amorphous InGaZnO4, O atom (bonded to 1 In and 2 Ga; 2.93 Å from the defect) at interstitial H (charge -1; as a hydroxyl; nearest metals Zn at 2.6 Å, Zn at 2.7 Å, In at 2.7 Å, Ga at 3.1 Å and Ga at 3.3 Å) by r2SCAN (remark: such values missed their lab check; a learned potential made the glass; metals trap two of the electrons, and in HSE06 such forms are almost never as stable as charge +1; includes a lasting rearrangement of the glass) → ¹⁷O quadrupole coupling C_Q (eQV_zz/h) 3.38 MHz, quadrupole asymmetry parameter η 0.43